Calculated properties

## Ga2Sc (space group P6/mmm)
DFT (r2SCAN) results
formation energy: -0.61 eV per atom

## GaCu2Ba (space group R-3m)
DFT (r2SCAN) results
field gradient Vzz (Ba): -17.5 ×10²¹ V/m²
field gradient's asymmetry (Ba): 0.00
quadrupole coupling size (Ba): 99.8 MHz
highest NQR line (Ba): 49.9 MHz
field gradient Vzz (Cu): 6.43 ×10²¹ V/m²
field gradient's asymmetry (Cu): 0.00

## MoTiB4 (space group Immm)
DFT (r2SCAN) results
formation energy: -0.74 eV per atom

## C18H26Lu2N2O20 (space group P-1)
r²SCAN+rVV10 results
formation energy: -0.95 eV per atom